Relaxed structures from a DFT study of GaSb (F-43m); in biaxial tension in (100)

They can include metastable forms, forms that only their symmetry keeps from distorting, and reference structures, such as a clean host or a free molecule. Many lattices were held, and may come from another functional.

The crystal (GaSb), relaxed in r2SCAN with its biaxial tensile strain held at 0.8% and its other strains free:
{"group": "I-4m2", "cell": {"a": 4.373, "c": 6.093}, "sites": [["Ga", "2a", 0, 0, 0], ["Sb", "2d", 0, 0.5, 0.75]]}

The crystal (GaSb), relaxed in r2SCAN with its biaxial tensile strain held at 2% and its other strains free:
{"group": "I-4m2", "cell": {"a": 4.425, "c": 6.031}, "sites": [["Ga", "2a", 0, 0, 0], ["Sb", "2d", 0, 0.5, 0.75]]}

The crystal (GaSb), relaxed in r2SCAN with its biaxial tensile strain held at 4% and its other strains free:
{"group": "I-4m2", "cell": {"a": 4.512, "c": 5.921}, "sites": [["Ga", "2a", 0, 0, 0], ["Sb", "2d", 0, 0.5, 0.75]]}

The crystal (GaSb), relaxed in r2SCAN with its biaxial tensile strain held at 6% and its other strains free:
{"group": "I-4m2", "cell": {"a": 4.599, "c": 5.808}, "sites": [["Ga", "2a", 0, 0, 0], ["Sb", "2d", 0, 0.5, 0.75]]}

The crystal (GaSb), relaxed in r2SCAN with its biaxial tensile strain held at 8% and its other strains free:
{"group": "I-4m2", "cell": {"a": 4.685, "c": 5.689}, "sites": [["Ga", "2a", 0, 0, 0], ["Sb", "2d", 0, 0.5, 0.75]]}

The crystal (GaSb), relaxed in r2SCAN with its biaxial tensile strain held at 10% and its other strains free:
{"group": "I-4m2", "cell": {"a": 4.772, "c": 5.559}, "sites": [["Ga", "2a", 0, 0, 0], ["Sb", "2d", 0, 0.5, 0.75]]}

The crystal (GaSb), relaxed in r2SCAN with its biaxial tensile strain held at 12% and its other strains free:
{"group": "I-4m2", "cell": {"a": 4.859, "c": 5.407}, "sites": [["Ga", "2a", 0, 0, 0], ["Sb", "2d", 0, 0.5, 0.75]]}

The crystal (GaSb), relaxed in r2SCAN with its biaxial tensile strain held at 14% and its other strains free:
{"group": "I-4m2", "cell": {"a": 4.946, "c": 5.222}, "sites": [["Ga", "2a", 0, 0, 0], ["Sb", "2d", 0, 0.5, 0.75]]}

The crystal (GaSb), relaxed in r2SCAN with its biaxial tensile strain held at 18% and its other strains free:
{"group": "I-4m2", "cell": {"a": 5.119, "c": 4.722}, "sites": [["Ga", "2a", 0, 0, 0], ["Sb", "2d", 0, 0.5, 0.75]]}

The crystal (GaSb), relaxed in r2SCAN with its biaxial tensile strain held at 20% and its other strains free:
{"group": "I-4m2", "cell": {"a": 5.206, "c": 4.249}, "sites": [["Ga", "2a", 0, 0, 0], ["Sb", "2c", 0, 0.5, 0.25]]}

The crystal (GaSb), relaxed in r2SCAN with its biaxial tensile strain held at 16% and its other strains free:
{"group": "I-4m2", "cell": {"a": 5.032, "c": 4.99}, "sites": [["Ga", "2a", 0, 0, 0], ["Sb", "2d", 0, 0.5, 0.75]]}

The crystal (GaSb), relaxed in PBEsol with its biaxial tensile strain held at 0.8% and its other strains free:
{"group": "I-4m2", "cell": {"a": 4.357, "c": 6.067}, "sites": [["Ga", "2a", 0, 0, 0], ["Sb", "2d", 0, 0.5, 0.75]]}

The crystal (GaSb), relaxed in PBEsol with its biaxial tensile strain held at 2% and its other strains free:
{"group": "I-4m2", "cell": {"a": 4.409, "c": 5.999}, "sites": [["Ga", "2a", 0, 0, 0], ["Sb", "2d", 0, 0.5, 0.75]]}

The crystal (GaSb), relaxed in PBEsol with its biaxial tensile strain held at 4% and its other strains free:
{"group": "I-4m2", "cell": {"a": 4.495, "c": 5.881}, "sites": [["Ga", "2a", 0, 0, 0], ["Sb", "2d", 0, 0.5, 0.75]]}

The crystal (GaSb), relaxed in PBEsol with its biaxial tensile strain held at 6% and its other strains free:
{"group": "I-4m2", "cell": {"a": 4.582, "c": 5.758}, "sites": [["Ga", "2a", 0, 0, 0], ["Sb", "2d", 0, 0.5, 0.75]]}

The crystal (GaSb), relaxed in PBEsol with its biaxial tensile strain held at 8% and its other strains free:
{"group": "I-4m2", "cell": {"a": 4.668, "c": 5.621}, "sites": [["Ga", "2a", 0, 0, 0], ["Sb", "2d", 0, 0.5, 0.75]]}

The crystal (GaSb), relaxed in PBEsol with its biaxial tensile strain held at 10% and its other strains free:
{"group": "I-4m2", "cell": {"a": 4.755, "c": 5.453}, "sites": [["Ga", "2a", 0, 0, 0], ["Sb", "2d", 0, 0.5, 0.75]]}

The crystal (GaSb), relaxed in PBEsol with its biaxial tensile strain held at 14% and its other strains free:
{"group": "I-4m2", "cell": {"a": 4.927, "c": 4.954}, "sites": [["Ga", "2a", 0, 0, 0], ["Sb", "2d", 0, 0.5, 0.75]]}

The crystal (GaSb), relaxed in PBEsol with its biaxial tensile strain held at 16% and its other strains free:
{"group": "I-4m2", "cell": {"a": 5.014, "c": 4.589}, "sites": [["Ga", "2a", 0, 0, 0], ["Sb", "2d", 0, 0.5, 0.75]]}

The crystal (GaSb), relaxed in PBEsol with its biaxial tensile strain held at 12% and its other strains free:
{"group": "I-4m2", "cell": {"a": 4.841, "c": 5.234}, "sites": [["Ga", "2a", 0, 0, 0], ["Sb", "2d", 0, 0.5, 0.75]]}

The crystal (GaSb), relaxed in RPBE with the lattice free:
{"group": "F-43m", "cell": {"a": 6.283}, "sites": [["Ga", "4a", 0, 0, 0], ["Sb", "4d", 0.25, 0.25, 0.75]]}

The crystal (GaSb), relaxed in RPBE with its biaxial tensile strain held at 0.8% and its other strains free:
{"group": "I-4m2", "cell": {"a": 4.478, "c": 6.245}, "sites": [["Ga", "2a", 0, 0, 0], ["Sb", "2d", 0, 0.5, 0.75]]}

The crystal (GaSb), relaxed in RPBE with its biaxial tensile strain held at 2% and its other strains free:
{"group": "I-4m2", "cell": {"a": 4.532, "c": 6.184}, "sites": [["Ga", "2a", 0, 0, 0], ["Sb", "2d", 0, 0.5, 0.75]]}

The crystal (GaSb), relaxed in RPBE with its biaxial tensile strain held at 4% and its other strains free:
{"group": "I-4m2", "cell": {"a": 4.621, "c": 6.083}, "sites": [["Ga", "2a", 0, 0, 0], ["Sb", "2d", 0, 0.5, 0.75]]}

The crystal (GaSb), relaxed in RPBE with its biaxial tensile strain held at 6% and its other strains free:
{"group": "I-4m2", "cell": {"a": 4.71, "c": 5.979}, "sites": [["Ga", "2a", 0, 0, 0], ["Sb", "2d", 0, 0.5, 0.75]]}

The crystal (GaSb), relaxed in RPBE with its biaxial tensile strain held at 8% and its other strains free:
{"group": "I-4m2", "cell": {"a": 4.798, "c": 5.867}, "sites": [["Ga", "2a", 0, 0, 0], ["Sb", "2d", 0, 0.5, 0.75]]}

The crystal (GaSb), relaxed in RPBE with its biaxial tensile strain held at 10% and its other strains free:
{"group": "I-4m2", "cell": {"a": 4.887, "c": 5.748}, "sites": [["Ga", "2a", 0, 0, 0], ["Sb", "2d", 0, 0.5, 0.75]]}

The crystal (GaSb), relaxed in RPBE with its biaxial tensile strain held at 12% and its other strains free:
{"group": "I-4m2", "cell": {"a": 4.976, "c": 5.616}, "sites": [["Ga", "2a", 0, 0, 0], ["Sb", "2d", 0, 0.5, 0.75]]}

The crystal (GaSb), relaxed in RPBE with its biaxial tensile strain held at 14% and its other strains free:
{"group": "I-4m2", "cell": {"a": 5.065, "c": 5.456}, "sites": [["Ga", "2a", 0, 0, 0], ["Sb", "2d", 0, 0.5, 0.75]]}

The crystal (GaSb), relaxed in RPBE with its biaxial tensile strain held at 18% and its other strains free:
{"group": "I-4m2", "cell": {"a": 5.243, "c": 4.961}, "sites": [["Ga", "2a", 0, 0, 0], ["Sb", "2d", 0, 0.5, 0.75]]}

The crystal (GaSb), relaxed in RPBE with its biaxial tensile strain held at 16% and its other strains free:
{"group": "I-4m2", "cell": {"a": 5.154, "c": 5.244}, "sites": [["Ga", "2a", 0, 0, 0], ["Sb", "2d", 0, 0.5, 0.75]]}

The crystal (GaSb), relaxed in RPBE with its biaxial tensile strain held at 19% and its other strains free:
{"group": "I-4m2", "cell": {"a": 5.287, "c": 4.773}, "sites": [["Ga", "2a", 0, 0, 0], ["Sb", "2d", 0, 0.5, 0.75]]}

The crystal (GaSb), relaxed in RPBE with its biaxial tensile strain held at 17.05% and its other strains free:
{"group": "I-4m2", "cell": {"a": 5.2, "c": 5.113}, "sites": [["Ga", "2a", 0, 0, 0], ["Sb", "2d", 0, 0.5, 0.75]]}
